Simulation summary

crystal; space group; case; theory; remark; result
Ag2I3Br; P-1; -; rev-vdW-DF2; -; volume 31.2 Å³ per atom
RbCu2S3; C2/m, no. 12; (11-1)-oriented surface; r2SCAN; may be polar; surface energy 0.15 J/m²
Hf3Se4; Cmmm, no. 65; (130)-oriented surface; r2SCAN; perhaps lowered by a distortion; surface energy 0.44 J/m²
Ca3LaCr2Ti2O12; Pm, no. 6; -; r2SCAN+U; -; "shear modulus 99 GPa; Young's modulus 253 GPa"
GdTe2; P4/nmm; -; r2SCAN with spin-orbit coupling in second variation; -; orbital moment of the most magnetic atom in r2SCAN 0.040 μB
ThAl4C4; I4/m; -; r2SCAN; -; "density 5.72 g/cm³; energy above competing phases -28 meV/atom; cohesive energy 5.97 eV/atom"
PtSbS; P2_13, no. 198; -; r2SCAN; -; volume 20.3 Å³ per atom
As4S3; Pnma, no. 62; (211)-oriented surface; r2SCAN+rVV10; -; surface energy 0.17 J/m²
Ti2Ge3; Cmce; (021) surface; r2SCAN; -; surface energy 1.44 J/m²
MnC4H2N8·6H2O; P-1, no. 2; -; r2SCAN+rVV10; -; bulk modulus 25 GPa
HfVO4; C2/m, no. 12; -; r2SCAN; -; volume 13.0 Å³ per atom
Ti3C2N; Immm, no. 71; (010)-oriented surface; r2SCAN; -; surface energy 1.60 J/m²
CdAlSbTe; R3m, no. 160; -; HSE06; -; volume 32.0 Å³ per atom
Ti4Ni2O; Fd-3m, no. 227; -; PBEsol+DMFT at 600 K with a fixed double counting; -; magnetic ions' share of the states at the poorer edge of the gap by DMFT, taken as 0 if there is no gap or a wide band sets it 0.00 %
Sc4SiN3; P63/mmc; -; HSE06; -; "density 3.96 g/cm³; energy above competing phases 72 meV/atom"
B8O; Cm, no. 8; -; r2SCAN; -; energy of formation -0.57 eV per atom